Calculated properties

compound; case; functional; remark; result
dissociation of C4H5O5⁻ into H⁺ and C4H4O5²⁻ in water; ligand, in any protonation state: L-malate; ωB97M-V/C-PCM//B3LYP-D4 with no outer waters and a literature proton hydration energy; the same calculation in ωB97M-V/SMD missed its lab check; −log₁₀ Ka (T = 25 °C) 13.6
hydroxylated monoclinic HfO2(-111) with 2.3 terminal and 2.3 bridging OH/nm²; reaction O-H* + Ir(acac)3 → O-Ir(acac)2* + Hacac (first ligand exchange), slab model with a 1.31 nm² lateral cell; rev-vdW-DF2//r2SCAN+rVV10; "r2SCAN+rVV10 missed its lab check on barriers; a structure isn't fully relaxed; crowded by its periodic images"; ETS relative to separated reactants 0.69 eV